Simulation summary

LiScPb2O6 (No. 146) ([11-20] axis strained uniaxially by +1.6%) was studied in PBEsol, where its theoretical E_g^dir equals 1.238 eV.
FrCdCl3 (No. 221) (applied [110]–[001] shear of +2.25%) was studied in PBEsol+D3(BJ)+SOC, where its ΔE vs. the undeformed cell equals 0.676 meV atom⁻¹ and its tangential stress equals 0.350 GPa.
Within PET-OMAD-S (machine-learned potential), Be2SnGeP4 (I-4) (remark: without LO-TO splitting) is found to have an ω_max(Γ) of 608 cm⁻¹.
AsSBr (No. 2) was studied in PET-OMat-S+D3(BJ) (machine-learned potential), where its V/N equals 24.9 Å3/atom.
Pb3Si5 (No. 121) (keeping the Sn3Si5 lattice) was studied in SevenNet-0 (machine-learned potential), where its lowest zone-center optical phonon frequency (negative if imaginary) equals 32.31 cm⁻¹.
Within PBEsol, Sr2IrPtN2 (No. 47) (remark: without LO-TO splitting) is found to have an ω_max(Γ) of 858 cm⁻¹.
Within r2SCAN, tetragonal PbTiO3 (No. 99) ([100] axis strained uniaxially by +2%) is found to have a ΔE vs. the undeformed cell of 2.041 meV atom⁻¹ and a uniaxial stress σ (positive in tension) of 2.494 GPa.
TiNbSnC (No. 164) was studied in r2SCAN, where its phonon-induced electrical resistivity parallel to the basal plane at 300 K equals 15.94 micro-ohm cm, its ρ_c (phonon-limited, 300 K) equals 83.04 micro-ohm cm, its λ_e-ph equals 0.438 and its electron mean free path (EMFP) at 300 K equals 6.289 nm.
Within SevenNet-0 (machine-learned potential), Zr2Co2NiPd (No. 12) is found to have a G_H of 42.13 GPa, a modulus of elasticity (Hill average) of 116.9 GPa, a ν (Hill average) of 0.387, a polycrystalline longitudinal elastic wave velocity v_l of 5.114 km s⁻¹, an aggregate shear-wave velocity V_S of 2.194 km s⁻¹ and a θ_D^el of 301.2 K.
Y4Se3S (No. 221) was studied in r2SCAN-L, where its V/N equals 23.1 Å3/atom.
SrPbSe2 (P4/mmm) was studied in WC (remark: without LO-TO splitting), where its ω_max(Γ) equals 157 cm⁻¹.
Ca6AgAuGa4 (No. 139) was studied in PBEsol, where its lowest zone-center optical phonon frequency (negative if imaginary) equals 20.53 cm⁻¹.